First-principles data

r2SCAN+U gives CsCr(CO3)2 (R-3) a hole effective mass m_h* in the (001) plane of 4.5 m0 and a hole effective mass along the c axis of 31 m0.